DFT results

We ran PET-OMat-S (machine-learned potential) on orthorhombic Cu2HgSnSSe3 [Amm2] and found that its incompressibility is 53 GPa.
We ran PBEsol on tetragonal KGaGeO4 [I-4] (-1% [110] uniaxial strain) and found that its cell volume per atom is 16 Å^3/atom.
When trigonal Ti3C2 [P-3m1] is calculated with OFR2, the electronic DOS in a window of about ±0.2 eV centered on the Fermi energy is 0.659 states/eV per atom.
When tetragonal CaTaNbRu3 [I4/mmm] is calculated with PBEsol, the ΔHf is -0.2 eV/atom.
We ran r2SCAN on orthorhombic K2PbAs2 [Ibam] and found that its incompressibility is 19 GPa.
When orthorhombic MgPb3Se2Te2 [Cmm2] is calculated with HSE06 (remark: doubtful), the real refractive index (193 nm) is 1.327.
When cubic PbLa2O4 [Fd-3m] is calculated with DD-RSH-CAM, the calculated Eg^dir is 4.782 eV.
We ran MACE-MPA-0 (machine-learned potential) on rhombohedral MnPtO3 [R-3] (remark: without LO-TO splitting) and found that its maximum zone-center phonon frequency (no LO-TO splitting) is 571 cm⁻¹.
When trigonal CaCd2P2 [P-3m1] (+2% biaxial strain parallel to (0001)) is calculated with LDA, the total energy per atom referenced to zero strain is 7.758 meV atom⁻¹ and the mean in-plane stress (negative in compression) is 2.947 GPa.
We ran HSE06 on PbZnSbF [P4/nmm] and found that its calculated bandgap is 0.0 eV.
When tetragonal Ta3Pb [I-42m] is calculated with PBEsol, the θD^el is 201.2 K.
We ran MS2 on cubic ordered FeSi0.25Ge0.75 [Im-3m] (remark: doubtful) and found that its electronic DOS in a window of about ±0.2 eV centered on the Fermi energy is 0.156 states/eV per atom.